{"compound": "L21 Co₂MnGe", "system": "ε_[111] = +1.6%, uniaxial", "observed": "unstrained Co2MnGe (Fm-3m): ordered moment 3.61 μB (for Mn, spin moment, neutron scattering)", "method": "DFT-HSE06", "density of states within about 0.2 eV of the Fermi level [states/eV per atom]": 0.509, "spin polarisation near the Fermi level [%]": -36.51, "largest spin moment on one atom [μB]": 3.688, "energy relative to the unstrained cell [meV/atom]": 1.898, "uniaxial stress, positive in tension [GPa]": 2.918}
{"compound": "intermetallic HfTi₃", "space_group": "P4/mmm, tetragonal", "method": "LDA (VWN)", "density of states within about 0.2 eV of the Fermi level [states/eV per atom]": 1.729, "mean Fermi velocity [10⁵ m/s]": 3.294}
{"compound": "Ga2S3", "space_group": "R-3c", "system": "on the lattice of In2S3", "method": "EV93", "density of states within about 0.2 eV of the Fermi level [states/eV per atom]": 0.187}
{"compound": "LaMgPd2Zn", "space_group": "I-4m2", "method": "DFT-PBEsol", "density of states within about 0.2 eV of the Fermi level [states/eV per atom]": 0.487, "Drude plasma energy (mean over directions) [eV]": 4.725, "Drude plasma energy (in the basal plane) [eV]": 4.830, "Drude plasma energy (along c) [eV]": 4.507, "resistivity times mean free path, ρλ (mean over directions) [10⁻¹⁶ Ω m²]": 14.14, "resistivity times mean free path, ρλ (in the basal plane) [10⁻¹⁶ Ω m²]": 13.76}
{"compound": "gallium indium arsenide (GaInAs₂)", "space_group": "R3̄m, rhombohedral", "method": "DFT-HSE06", "density of states within about 0.2 eV of the Fermi level [states/eV per atom]": 0.474, "mean Fermi velocity [10⁵ m/s]": 8.241}
{"compound": "calcium yttrium sulfide (CaYS₂)", "space_group": "P6₃/mmc, hexagonal", "method": "LDA+SOC", "density of states within about 0.2 eV of the Fermi level [states/eV per atom]": 0.355}
{"compound": "thallium palladium arsenide (TlPd₅As)", "space_group": "P4/mmm, tetragonal", "system": "lattice parameters set to CdPd₅As values", "method": "OFR2", "density of states within about 0.2 eV of the Fermi level [states/eV per atom]": 0.149}
{"compound": "intermetallic Ru₂CuAl", "space_group": "Pmmm, orthorhombic", "method": "AM05", "density of states within about 0.2 eV of the Fermi level [states/eV per atom]": 1.341, "mean Fermi velocity [10⁵ m/s]": 3.295}